DFT results

SevenNet-l3i5 (machine-learned potential) run on BaI4 (P-1, no. 2) finished: lowest optical phonon at the zone centre (negative if imaginary) = 14.88 cm⁻¹
r2SCAN+D3(BJ)-ATM run on LuAl3C3 (P63/mmc, no. 194), Vac_{Al}⁰ center (3-fold site), vs. pure elements, 56 atoms/cell finished: formation energy = 5.62 eV